With HSE, we obtain for triclinic Cs7SiAs7S15 (space group #1) a calculated smallest direct band-gap energy Eg,dir of 2.77 eV.
Calculations on monoclinic LaYI4Br2 (space group #5) with HSE yield a calculated smallest direct band-gap energy Eg,dir of 4.40 eV, a density of 3.65 g/cc and an energy above the convex hull of competing phases of 16 meV atom⁻¹.
With HSE06+D3, we obtain for CuHgSeBr (space group Pmma) a calculated smallest direct band-gap energy Eg,dir of 2.00 eV, a calculated electronic band gap Eg with SOC included of 2.00 eV, a density of 7.04 g/cc and an energy above the convex hull of competing phases of 12 meV atom⁻¹. As measured, CuHgSeBr (orthorhombic) has a density of 6.9 g/cm³ (X-ray density from lattice parameters, X-ray diffraction).
With HSE, we obtain for monoclinic ordered Ba0.75Sr2.25BiI1.5Br1.5 (space group #5) a calculated smallest direct band-gap energy Eg,dir of 2.11 eV and a density of 4.43 g/cc.
With HSE, we obtain for Ag10Tc(PO4)4F (space group I-4) a calculated smallest direct band-gap energy Eg,dir of 2.50 eV.
With HSE, we obtain for monoclinic lithium lutetium copper selenide LiLu2CuSe4 (space group #6) a calculated smallest direct band-gap energy Eg,dir of 2.45 eV and a calculated electronic band gap Eg with SOC included of 2.19 eV.
Calculations on orthorhombic GaOF (space group #62) with HSE yield a calculated smallest direct band-gap energy Eg,dir of 4.72 eV.
Calculations on monoclinic aluminum tantalum chloride AlTaCl8 (space group #12) with HSE yield a calculated smallest direct band-gap energy Eg,dir of 3.96 eV and a calculated electronic band gap Eg with SOC included of 3.85 eV.
With HSE06+D3, we obtain for rhombohedral Mg3Al2O3N2 (space group #160) a calculated smallest direct band-gap energy Eg,dir of 5.79 eV, a density of 3.52 g/cc and an energy above the convex hull of competing phases of 68 meV atom⁻¹.
Calculations on cubic yttrium bismuth oxide Y3Bi5O12 (space group #217) with HSE yield a calculated smallest direct band-gap energy Eg,dir of 3.89 eV.
Calculations on NaY2I2Cl (space group I4/mmm) with HSE yield a calculated smallest direct band-gap energy Eg,dir of 1.16 eV.
With HSE, we obtain for trigonal KLiCuPO4 (space group #145) a calculated smallest direct band-gap energy Eg,dir of 4.64 eV, a density of 3.19 g/cc and an energy above the convex hull of competing phases of 81 meV atom⁻¹.
With HSE, we obtain for orthorhombic manganese titanium oxide MnTi2O6 (space group #58) a calculated smallest direct band-gap energy Eg,dir of 2.63 eV.
Calculations on tetragonal SrLaAlTiO6 (space group #99) with HSE yield a calculated smallest direct band-gap energy Eg,dir of 3.57 eV and a calculated electronic band gap Eg with SOC included of 3.23 eV.
With r2SCAN+rVV10, we obtain for rhombohedral Ca2ThBrF5 (space group #166) a calculated smallest direct band-gap energy Eg,dir of 1.09 eV.
Calculations on triclinic copper titanium oxide Cu2Ti5O11 (space group #2) with HSE yield a calculated smallest direct band-gap energy Eg,dir of 2.31 eV.
With HSE, we obtain for trigonal hafnium molybdenum oxide HfMo2O8 (space group #164) a calculated smallest direct band-gap energy Eg,dir of 4.87 eV.
With HSE, we obtain for hexagonal ordered Sn0.125Ge0.5Si0.375 (space group #186) a calculated smallest direct band-gap energy Eg,dir of 0.51 eV and a calculated electronic band gap Eg with SOC included of 0.41 eV.
Calculations on orthorhombic BaSrLaAlS5 (space group #46) with HSE yield a calculated smallest direct band-gap energy Eg,dir of 3.07 eV, a density of 4.15 g/cc and an energy above the convex hull of competing phases of 2 meV atom⁻¹.
With HSEsol, we obtain for triclinic platinum scandium chloride PtSc6Cl10 (space group #2) a calculated smallest direct band-gap energy Eg,dir of 1.42 eV, a calculated electronic band gap Eg with SOC included of 1.22 eV, a density of 3.39 g/cc and an energy above the convex hull of competing phases of 18 meV atom⁻¹.
With HSE, we obtain for orthorhombic RbSiTe2 (space group #42) a calculated smallest direct band-gap energy Eg,dir of 2.40 eV and a calculated electronic band gap Eg with SOC included of 2.19 eV.
With HSE, we obtain for Li2Cu2SiTe3Se (space group Pmn21) a calculated smallest direct band-gap energy Eg,dir of 1.82 eV.
With HSE, we obtain for cubic Sm2Ge2O7 (space group #227) (remark: 4f levels left out) a calculated smallest direct band-gap energy Eg,dir of 4.84 eV and a calculated electronic band gap Eg with SOC included of 4.66 eV.
Calculations on tetragonal K4Si5O12 (space group #82) with HSE yield a calculated smallest direct band-gap energy Eg,dir of 5.84 eV.